Calculated properties

reaction CCC(CH3)CO* + O* → CCC(CH2)CO* + OH* on the Ru(10-15) surface; RPBE//rev-vdW-DF2 (remark: not checked against measurements); reaction energy with each species adsorbed separately 0.56 eV